Computed values

free-standing Hf$_{0.5}$Zr$_{0.5}$O$_{2}$ slab (parent phase: polar orthorhombic Pca21, orientation: (101), cation layers: 8), polar c axis, layer-by-layer Hf/Zr ordering, 1 adsorbed HF per face per 37 Å² surface unit cell by r²SCAN+rVV10 (remark: not checked against measurements; includes the effect of the field from its faces' net charge; it may have no barrier to the lower form; only metastable) => excess stress per surface in the direction of the 5.04 Å cell edge (positive values tensile) -2.99 N/m, half the slab's total excess 2D stress perpendicular to the 5.04 Å lattice vector (tensile positive) 1.12 N/m, per-face excess shear stress magnitude along the 5.04 Å cell vector 0.40 N/m